Calculated properties

| compound | case | functional | remark | initial-state O 1s binding-energy shift (relative to its element's mean in the defect-free film) [eV] | initial-state O 1s binding-energy shift (relative to the same atom without the defect) [eV] |
|---|---|---|---|---|---|
| amorphous InGaZnO₄ cooled from the melt at 3 K/ps | O atom (bonded to 1 In, 1 Ga and 2 Zn; 2.87 Å from the defect) at an O vacancy holding two H (charge +2; as one H on metal and a hydroxyl; the missing O was bonded to 3 In and 1 Zn; nearest metals In at 2.1 Å, In at 2.1 Å, In at 2.6 Å, Zn at 2.7 Å and Ga at 3.2 Å) | DFT-r2SCAN | not checked against measurements; a learned potential made the glass; without the cell's charged background, about 0.2 eV higher per unit of positive charge; with the core hole its sign may differ | 0.30 | 0.14 |